{"compound": "bare, unpassivated (-111) surface of the monoclinic polymorph of ZrO2", "system": "F atom (bonded to 2 Zr of the surface) of reacted XeF2 (split into Xe (on Zr) and 2 × F (on Zr)), at a coverage of 0.75/nm²", "method": "PBEsol ΔSCF on r2SCAN+rVV10 geometries", "remark": "its lab check passed, but had no case like this; other products may be lower", "core-level F 1s binding energy (from the vacuum level of the adsorbate-free surface, calibrated to one measured line) [eV]": 689.89}
{"compound": "clean W(110)", "system": "F atom (bonded to Hf, and to W of the surface; one of 3 alike) of intact adsorbed HfF4, at a coverage of 0.88/nm²", "method": "PBEsol ΔSCF on r2SCAN+rVV10 geometries", "remark": "its lab check passed, but had no case like this", "core-level F 1s binding energy (from the Fermi level, calibrated to one measured line) [eV]": 684.90}
{"compound": "gaseous sulfur tetrafluoride (SF4)", "system": "F atom (bonded to S; F-S 1.56 Å; one of 2 alike), free molecule", "method": "RPBE ΔSCF on r2SCAN+rVV10 geometries", "core-level F 1s binding energy (from the vacuum level, calibrated to one measured line) [eV]": 694.79, "core-level F 1s binding-energy shift (relative to F bonded to H in gaseous HF) [eV]": 0.48}
{"compound": "nitrided SiO2/Si(001)", "system": "added F atom (bonded to 1 Si at 1.58 Å; 5.1 Å into the amorphous SiO2 from the interface) at a Si dangling bond (backed by three O) with added F (charge 0; 5.6 Å into the amorphous SiO2 from the interface) in a stack", "method": "HSE06 ΔSCF", "remark": "atoms' shifts narrowly missed their lab check; one small model of the interface", "core-level F 1s binding energy (from the valence band maximum of Si, calibrated to one measured line) [eV]": 686.29}
{"compound": "fluorinated monoclinic HfO2(-111), with 18.3 F per nm²", "system": "surface F atom (bonded to 2 Hf; 0.5 Å below the adsorbate-free surface's top heavy atom) beside intact adsorbed SiMe3(NMe2), coverage 0.76 per nm²", "method": "r2SCAN ΔSCF on r2SCAN+rVV10 geometries", "remark": "its lab check passed, but had no case like this; the surface is metastable, as it has a lower form; a bond of the surface opens", "core-level F 1s binding energy (from the vacuum level of the adsorbate-free surface, calibrated to one measured line) [eV]": 691.91}
{"compound": "bare, unpassivated (100) TiN", "system": "F atom (in C4F6; bonded to C; F-C 1.30 Å; one of 2 alike) of reacted octafluorocyclobutane (split into C4F6 (on Ti) and 2 × F (on Ti)), at a coverage of 0.86/nm²", "method": "RPBE ΔSCF on r2SCAN+rVV10 geometries", "remark": "its lab check passed, but had no case like this; other products may be lower; a charge-transfer final state, so the main line may lie higher", "core-level F 1s binding energy (from the Fermi level, calibrated to one measured line) [eV]": 689.04}
{"compound": "clean Ru(0001)", "system": "F atom (bonded to S, and to Ru of the surface; one of 2 alike) of intact adsorbed SF4, at a coverage of 0.99/nm²", "method": "RPBE ΔSCF on r2SCAN+rVV10 geometries", "remark": "its lab check passed, but had no case like this; at best metastable, as a reacted form is lower", "core-level F 1s binding energy (from the Fermi level, calibrated to one measured line) [eV]": 683.77}
{"compound": "Mo(110) slab with a p(2×1) array of O adatoms in threefold-coordinated hollows (½ monolayer)", "system": "F atom (in C5HF6O2; bonded to C; one of 6 alike) of reacted hexafluoroacetylacetone (enol) (split into C5HF6O2 (on Mo) and H (on O)), at a coverage of 0.89/nm²", "method": "r2SCAN ΔSCF on r2SCAN+rVV10 geometries", "remark": "its lab check passed, but had no case like this; other products may be lower", "core-level F 1s binding energy (from the Fermi level, calibrated to one measured line) [eV]": 686.95}